- ZrRu4Si3 (P4/mmm): PBEsol volume 13 Å³/atom
- Sc2PBi (P63/mmc), (11-20) biaxial strain, ε = +1.5%: LDA (remark: doubtful: it relaxed to a cell whose proportions differ from the given one's by over 8%) density of states within about 0.2 eV of the Fermi level 0.664 states/eV per atom, energy relative to the unstrained cell 2.454 meV/atom, mean in-plane stress, positive in tension 1.377 GPa